Simulation summary

When β-ruthenium tetraphosphide in P-1, No. 2 is calculated with r2SCAN shifted to the HSE06 gap, the refractive index for 589 nm light polarised at an angle of 33° to the b-axis is 4.19, the index of refraction at 589 nm along a principal axis tilted 28° from a is 4.21 and the principal refractive index at 589 nm (axis inclined 25° to c) is 4.36.
We ran r2SCAN+U shifted to the HSE06 gap on Mg2FeAsO6 in R3 and found that its ordinary refractive index at 589 nm is 2.04 and its refractive index nc at 589 nm is 2.02.
When CrTiAsO6 in P-31c is calculated with r2SCAN+U shifted to the HSE06 gap, the ordinary refractive index at 589 nm is 2.32 and the refractive index nc at 589 nm is 2.21.
We ran r2SCAN shifted to the HSE06 gap on Te2SO4F6 in P212121, No. 19 and found that its refractive index along the a axis at 589 nm is 1.65, its n (E ∥ b, λ = 589 nm) is 1.70 and its refractive index nc at 589 nm is 1.72.